Computed values

BiSb [R3m], (11-20) facet, 11.0-Å-thick slab / PBEsol (remark: doubtful: it includes the strain energy of another functional's geometry) / surface energy per unit area: 0.5 J m⁻²
LiAgF2 [I-42d], (110) facet, 9.2-Å-thick slab / PBE / surface energy per unit area: 0.3 J m⁻²
hexagonal LiO [P63/mmc], (11-20) surface, 6.3 Å film / PBE / surface energy per unit area: 0.8 J m⁻²
LuNi2Ge2 [I4/mmm], (100) facet, 4.0-Å-thick slab / r2SCAN / surface energy per unit area: 1.5 J m⁻²
tetragonal scheelite BiVO4, (001) facet, 11.6-Å-thick slab / LDA (remark: doubtful: it includes the strain energy of another functional's geometry) / surface energy per unit area: 0.6 J m⁻²
InCu3O2 [R-3m], (0001) facet, 13.0-Å-thick slab / MACE-MPA-0 (machine-learned potential) / surface energy per unit area: 0.1 J m⁻²
wurtzite BP [P6_3mc], (10-10) facet, 13.8-Å-thick slab / PET-OMAD-S (machine-learned potential) / surface energy per unit area: 1.7 J m⁻²
YNbSi4 [Amm2], (010) facet, 7.3-Å-thick slab / PBE / surface energy per unit area: 1.5 J m⁻²
L12 NbZn3 [Pm-3m], (111) surface, 4.5 Å film / PET-OMat-S (machine-learned potential) / surface energy per unit area: 1.4 J m⁻²
α-cristobalite SiO2 [P4_12_12], (001) facet, 5.3-Å-thick slab / rigid-ion Morse (force field) / surface energy per unit area: 2.3 J m⁻² [experimental value: SiO2 (phase not stated): mean surface energy = 0.287 J/m²]
HfSnS4 [Pc], (010) surface, 18.9 Å film / MACE-MPA-0 (machine-learned potential) / surface energy per unit area: 0.3 J m⁻²
HfGeO4 [Cmmm], (100) facet, 13.2-Å-thick slab / PBE / surface energy per unit area: 0.8 J m⁻²
RhPtAl2 [P4/mmm], (110) facet, 6.6-Å-thick slab / PET-OMAD-S (machine-learned potential) / surface energy per unit area: 1.3 J m⁻²
In3As2Sb [I-4m2], (100) facet, 6.6-Å-thick slab / r2SCAN / surface energy per unit area: 0.5 J m⁻²
TiB [Pnma], (001) surface, 9.1 Å film / LDA (remark: doubtful: it includes the strain energy of another functional's geometry) / surface energy per unit area: 3.5 J m⁻²
Ti2CoNiSi2 [Pmn2_1], (100) facet, 5.5-Å-thick slab / PW91 (remark: doubtful: it includes the strain energy of another functional's geometry) / surface energy per unit area: 2.6 J m⁻²